Computed values

[DFT (r2SCAN)] BGaPt₃ (R32): ΔH_f = -0.45 eV/atom